Simulation summary

At the HISS level, an O vacancy with added F near the interface of amorphous ZrO2 on amorphous Al2O3 (0.1 Å into the amorphous Al2O3 from interface 1) (remark: one site in one model; a metastable level in HSE06; includes a wider rearrangement of the stack; involves a charge at which the stack's own anions bond to each other; the same calculation in HSE06 missed its lab check) shows a trap energy ET − EV for the +3/+2 transition, with respect to the a-ZrO2 valence band of 1.38 eV.